trigonal rhodium(III) bromide (No. 163)
functional: r2SCAN+rVV10
ΔE_f: -0.56 eV per atom
experimental value: RhBr3 (C2/m): formation enthalpy -50.4 kcal/mol (298 K)

monoclinic AsBa₂BiGa (No. 11)
functional: r2SCAN+rVV10
wavelength of the reflectance dip: 570 nm
reflectivity at the dip wavelength: 30 %

orthorhombic CaGaMg₂ (No. 63)
functional: r2SCAN meta-GGA
ε_2 at 3 eV excluding the intraband (Drude) term: 6.9
ε_2 at 5 eV excluding the intraband (Drude) term: 3.2

triclinic C₁₀H₁₅ClCuN₂O₂S (No. 2)
functional: r2SCAN+rVV10
mean Bader atomic volume of nitrogen: 12.7 Å3
mean Bader atomic volume of hydrogen: 5.9 Å3
mean Bader atomic volume of copper: 11.9 Å3
mean Bader atomic volume of carbon: 9.3 Å3
mean Bader atomic volume of oxygen: 15.4 Å3
mean Bader atomic volume of sulfur: 20.3 Å3